Calculated properties

monoclinic GaIn₃As₂BiSb (space group Cm) by PBEsol0 => atomic volume 29.8 Å³ per atom
orthorhombic cobalt silicide (Co₅Si) (space group Amm2) by DFT-HSE06 (remark: doubtful: this method may have relaxed the cell to another structure than the given one) => atomic volume 11.4 Å³ per atom